Simulation summary

Crystal  Symmetry  Case  Functional  Remark  Result
Br + Hf system (two neutral atoms in free space)  -  collision: head-on, energy: CM frame, electronic state: lowest found  scalar-relativistic LDA  not checked against measurements; lacks spin-orbit coupling, which matters here  minimum approach distance at an energy of 1 eV 1.807 Å; minimum approach distance at an energy of 3 eV 1.750 Å; minimum approach distance at an energy of 10 eV 1.618 Å; minimum approach distance at an energy of 30 eV 1.422 Å; minimum approach distance at an energy of 100 eV 1.155 Å
β-Si3N4(0001) with 6.0 OH/nm² and 6.0 NH/nm²  -  reaction BuSH → SBu* + H* (by S-H scission, opening one of the surface's Si-N bonds; BuSH = butanethiol), lateral cell area: 1.50 nm²  HSE06-D3(BJ)//r2SCAN+rVV10  not checked against measurements; the slab has a lower form  ΔE_rxn (separated reactants → adsorbed products) 0.96 eV
porous organosilicate glass (SiCOH) with two methyl groups to three Si (modelled as Si27C18O45H54)  -  reaction Si-CH3 + H2O → Si-OH + CH4 of one molecule with one Si-CH3 bond, at one 1.84 Å bond picked as typical, with the attacked Si bonded to 3 O and 1 C, and the leaving C to 3 H and 1 Si at angles of 110°, 111° and 111° to the bond  r2SCAN+rVV10  this method missed its lab check on reaction energies; the glass is a bond-switching model  reaction energy (relative to the gas-phase molecule and pristine glass, by-product in the gas phase, negative if exothermic) -1.14 eV
isolated slab with 6 metal-atom layers built from bulk ferroelectric Pca21 ZrO2 in the (101) orientation  -  polarization along c, per 37 Å² cell: 3 H2O on each side, 1 H⁺ removed from the positive side and added to the negative side  one-shot HSE06 on r2SCAN+rVV10 orbitals and geometries  not checked against measurements  E_surf (mean of both faces, relative to the crystal and free H2O at 0 K) -0.03 J/m2; formation energy relative to monoclinic P21/c bulk and gas-phase H2O at 0 K 51.7 meV per cation; ΔE_bulk of the parent phase relative to the m-phase (P21/c) 62.4 meV per cation; cumulative H2O adsorption energy per cell on the initially bare film (negative if energetically favoured) -7.956 eV
cyclo[CCCH2CHCHCCHCH]* + * → cyclo[CCCH2CHCCCHCH]* + H* on IrAl(110) (Al/Ir-terminated)  -  -  rev-vdW-DF2  -  TS C···H distance (bond cleavage) 1.59 Å; ν_imag of the transition state (magnitude, slab frozen) 908 1/cm; q_Bader(ads) at the TS -1.11 e; zero-point energy contribution to the forward activation barrier -0.14 eV
Si  Fd-3m  interstitial O at the perfect 60° dislocation, Burgers vector 1/2⟨110⟩, line along ⟨110⟩, glide plane (111), core structure: glide set, with a 5/7 ring and its core atoms paired along the line, one defect per 15.4 Å of line  HSE06 on r2SCAN geometries  the same calculation in r2SCAN missed its lab check  dislocation binding energy of the defect with charge 0, positive if attractive 1.46 eV
4H-carborundum  -  B_i center, μ_tot(q = +3) = 0 μB, μ_tot(q = +2) = 1 μB, q = +2 in a metastable atomic configuration  HSE06  one vibration describes it poorly; such values missed their lab check  S (q = +3, from the q = +2 geometry) 15; energy of the effective phonon mode at charge +3, 1D configuration coordinate for the +3/+2 transition 58 meV; energy of the effective phonon mode at charge +2, 1D configuration coordinate for the +3/+2 transition 52 meV; FWHM at 0 K of the luminescence from hole capture by a centre of charge +2 0.40 eV
the gas-phase dissociative electron attachment e⁻ + GePhCl3 → GeCl3⁻ + Ph  -  -  r2SCAN-D4//ωB97X-D3(BJ)  not checked against measurements  thermodynamic threshold energy at 0 K -0.30 eV
low-density amorphous structure of InGaZnO4 at 5.53 grams per cubic centimetre  -  O atom (bonded to 2 Ga and 1 Zn; 3.80 Å from the defect) at interstitial H (charge +1; as a hydroxyl; nearest metals Ga at 2.4 Å, In at 2.7 Å, Ga at 2.8 Å, Zn at 2.9 Å and Ga at 2.9 Å)  LAK on r2SCAN geometries  such values missed their lab check; a learned potential made the glass  ¹⁷O NMR quadrupolar coupling parameter C_Q 4.53 MHz
reaction NH3* + O* → NH2* + OH* on Al-terminated θ-CuAl2(001)  -  -  harmonic transition-state theory on optB88-vdW//rev-vdW-DF2  the same calculation in rev-vdW-DF2 missed its lab check on barriers  log10 of the forward rate constant in s⁻¹ at 200 °C, per site at unit coverages 2.2; log10 of the forward rate constant in s⁻¹ at 300 °C, per site at unit coverages 4.0; log10 of the forward rate constant in s⁻¹ at 400 °C, per site at unit coverages 5.3; base-10 logarithm of the per-site reverse rate constant in s⁻¹ at 300 °C and unit coverages 7.5
wurtzite GaN  P63mc  interstitial N, charge +2, C1 but nearly Cs symmetry, local vibrational mode: the 2nd highest of 3, mostly of atoms other than the defect's N, in a phonon gap  HSE06 at r2SCAN's lattice  its lab check passed, but had no case like this  vibrational frequency in the harmonic approximation 473 1/cm
gas-phase dissociation InMe(OSiH3) → In(OSiH3) + CH3  -  -  PBE0-D3(BJ)//ωB97X-D3(BJ)  not checked against measurements  bond cleavage energy at 0 K 0.57 eV
gaseous HfI  -  name: hafnium monoiodide  ωB97M-V//ωB97X-D3(BJ)  not checked against measurements; includes a large, rough spin-orbit shift; spin-contaminated  first vertical ionization energy 6.91 eV; adiabatic IP 6.84 eV
Si(nPr)(OMe)3 adsorbed on bare RuO2(110)  -  molecularly adsorbed at 0.85 per nm²  vdW-DF2  -  length of the shortest adsorbate-to-surface O-Ru bond 2.28 Å
a-SiO2 functionalized with OH at 4.1 groups/nm²  -  C atom (in a molecule with no bond to the surface; bonded to H, N and C; one of 2 alike) of intact adsorbed pyrrole, surface coverage 0.69 nm⁻²  PBEsol ΔSCF on r2SCAN+rVV10 geometries  its lab check passed, but had no case like this; one small patch, and a learned potential made the glass; the surface is metastable, as it has a lower form  C 1s binding energy (referenced to the vacuum level of the adsorbate-free surface, calibrated to one measured line) 290.87 eV
bare α-Al2O3 (0001) substrate  -  surface O atom (bonded to 2 Al, and to Si of the adsorbate; 0.2 Å above the adsorbate-free surface's top heavy atom) beside reacted SiCl4 (split into Cl3Si (on Al and O) and Cl (on Al)), surface coverage 0.73 nm⁻²  HSE06 ΔSCF on r2SCAN+rVV10 geometries  its lab check passed, but had no case like this; other products may be lower  O 1s binding energy (referenced to the vacuum level of the adsorbate-free surface, calibrated to one measured line) 537.41 eV; O 1s core-level shift with respect to the substrate line 2.17 eV
Si–Si bond scission by HF2⁻ in water for the silicon model cluster SiH2(SiH3)–SiH3  -  associative pathway, 3 additional explicit waters, etchant concentration 1 mol/L  LC-ωPBE-D3(BJ)/SMD//B3LYP-D4  this method missed its lab check  complexation free energy at 25 °C (reactant complex minus separated reactants) 30.1 kJ mol⁻¹; free energy of activation from the separated reactants to the first transition state at 25 °C (Si–F bond formation with 2 hydrogen transfers) 77.3 kJ mol⁻¹; Gibbs free energy of the first intermediate (adduct) relative to the separated reactants at 25 °C 72.5 kJ mol⁻¹; G_rel of intermediate 2 after bond scission and attachment of a new group to the center (25 °C, reference: separated reactants) 122.4 kJ mol⁻¹; relative free energy ΔG of the bond-cleaved intermediate Int3 bearing a new group on the centre at 25 °C (separated reactants taken as zero) 120.7 kJ mol⁻¹; ΔG‡ of TS4 measured from the separated reactants at 25 °C (step with 2 H transfers) 117.0 kJ mol⁻¹
pseudomorphic Pd film on Mg(0001)  -  -  r2SCAN+rVV10  -  in-plane biaxial strain relative to the film's own bulk fcc (111) (positive = tensile) 15.5 %
SiH2(C2H4) → SiH2 + C2H4 (gas phase)  -  -  B2GP-PLYP-D3(BJ)//ωB97X-D3(BJ)  not checked against measurements  bond cleavage energy at 0 K 1.92 eV
splitting of the Zr–N bond of Zr(OH)3-NHZr(OH)3 (a molecular model of the oxidised surface of zirconium nitride) on reaction with HF in water  -  3 additional explicit H₂O, etchant at 1 mol L⁻¹, path starting with binding of the new group at the metal center  ωB97M-V/SMD//B3LYP-D4  this method missed its lab check; includes the metal's uptake of water; the metal may hold too few waters; forms with a further bridge, which can be much lower, were left out  complexation free energy at 25 °C (reactant complex minus separated reactants) -147.8 kJ mol⁻¹; G_rel of the 1st TS (forming Zr–F bond, 25 °C, zero at separated reactants) -124.4 kJ mol⁻¹; relative free energy of the pre-cleavage intermediate carrying a new non-aqua ligand on the metal (25 °C, sum of isolated reactants set to zero) -177.1 kJ mol⁻¹; ΔG of the product complex vs. separated reactants (25 °C) -232.0 kJ mol⁻¹
the aqueous cleavage of the Ti-O bond of Ti(OH)3-OSi(OH)3 (a cluster model of a silicate of Ti) by H3PO4  -  3 further explicit waters, etchant at 1 mol/L, a path on which the metal first binds the new group  PBE0-D3(BJ)/SMD//B3LYP-D4  this method missed its lab check; includes the metal's uptake of water; the metal may hold too few waters; forms with a further bridge, which can be much lower, were left out  ΔG of the product complex vs. separated reactants (25 °C) -10.7 kJ mol⁻¹
Cu (copper)  Fm-3m, no. 225  freestanding 0.72 nm thick membrane with (100) surface orientation, made, slab of 4 atomic layers, ordered O adlayer (7.8 atoms/nm²) on the top surface, 300 K, transport along [001]  r²SCAN  not checked against measurements  conductance per unit width in the ballistic limit (Fermi energy shifted by -0.2 eV) 5.59 G₀/nm; conductance per unit width in the ballistic limit (Fermi energy shifted by -0.1 eV) 6.22 G₀/nm; conductance per unit width in the ballistic limit (Fermi energy shifted by +0.1 eV) 7.27 G₀/nm; conductance per unit width in the ballistic limit (Fermi energy shifted by +0.2 eV) 7.67 G₀/nm
gas-phase reaction CuCl(C2Me2) → CuCl + butyne  -  C2Me2: 2-butyne, butyne: 2-butyne  PBE0-D3(BJ)  -  Cu-C bond length to the leaving ligand in the reactant 1.987 Å; sum of Wiberg-Mayer bond orders to the leaving ligand 0.55; Bader charge of the leaving ligand in the reactant 0.08 e; electronic dissociation energy to unrelaxed fragments 196 kJ mol⁻¹
gas-phase electron-impact dissociative ionization IrCl3Br + e⁻ → Cl⁺ + IrCl2Br + 2e⁻  -  -  PBE0-D3(BJ)//ωB97X-D3(BJ)  not checked against measurements; a ground state's spin is unsure  thermodynamic threshold energy at 0 K 15.29 eV